| Crystal | Symmetry | Theory | Energy required to release solid sulfur (RPA) [eV per S atom] |
|---|---|---|---|
| CoPS | P213 | the RPA on a reaction (on r2SCAN's orbitals) | 0.88 |